Computed values

C₅H₅ClIN [P2₁/m] was studied in PET-OMAD-S+D3(BJ) (machine-learned potential), where its E_f equals -0.1 eV/atom.
SnNbMoS6 [P3m1] was studied in rev-vdW-DF2, where its E_f equals -0.7 eV/atom.